DFT results

Ba<sub>4</sub>OSe<sub>3</sub> in R-3m
functional: DFT (PBEsol)
E<sub>f</sub>: -2.1 eV/atom

Sr2AuGe in Amm2
functional: DFT (PBEsol)
E<sub>f</sub>: -0.6 eV/atom

CaCu<sub>3</sub> in R-3m
functional: r2SCAN meta-GGA
E<sub>f</sub>: -0.1 eV/atom

FeNbO<sub>4</sub> in F222
functional: r2SCAN meta-GGA
E<sub>f</sub>: -2.4 eV/atom

C40 VSi<sub>2</sub> in P6<sub>2</sub>22
functional: rVV10
E<sub>f</sub>: -0.3 eV/atom
experiment: formation enthalpy = -0.43364 eV/atom (298 K)

In<sub>2</sub>Ga<sub>4</sub>As<sub>3</sub>NSb<sub>2</sub> in P1
functional: DFT (PBEsol)
remark: doubtful: it relaxed to a cell whose proportions differ from the given one's by over 8%
E<sub>f</sub>: -0.1 eV/atom

Sc4As3Te in Cmmm
functional: MS1
E<sub>f</sub>: -1.4 eV/atom

Mg<sub>2</sub>HgZn<sub>5</sub>Se<sub>8</sub> in P3m1
functional: PBEsol+D3(BJ)
E<sub>f</sub>: -0.6 eV/atom

LaYV<sub>2</sub>O<sub>8</sub> in I-4m2
functional: DFT (PBEsol)
E<sub>f</sub>: -3.1 eV/atom

Hg<sub>2</sub>Sn<sub>2</sub>BiAs<sub>3</sub> in C2
functional: rSCAN
remark: doubtful: it includes the strain energy of another functional's geometry
E<sub>f</sub>: 0.0 eV/atom

MgHg<sub>2</sub>Zn<sub>2</sub>Se<sub>5</sub> in I-4m2
functional: SCAN
remark: doubtful: it includes the strain energy of another functional's geometry
E<sub>f</sub>: -0.7 eV/atom

SrMg<sub>2</sub>Zn<sub>2</sub>Ga<sub>2</sub> in R-3m
functional: r2SCAN+SOC
remark: doubtful: it includes the strain energy of another functional's geometry
E<sub>f</sub>: -0.3 eV/atom

Ag<sub>2</sub>Cu<sub>2</sub>TiTe<sub>4</sub> in I-42m
functional: MS-PBEl
remark: doubtful: it includes the strain energy of another functional's geometry
E<sub>f</sub>: -0.3 eV/atom

MgCdCu in P4/nmm
functional: PET-MAD-S 1.6 (machine-learned potential)
E<sub>f</sub>: -0.1 eV/atom

CaHfP in P4/nmm
functional: DFT (PBEsol)
E<sub>f</sub>: -0.9 eV/atom

VNb<sub>3</sub>C<sub>2</sub>N<sub>2</sub> in P4/mmm
functional: r2SCAN meta-GGA
E<sub>f</sub>: -0.9 eV/atom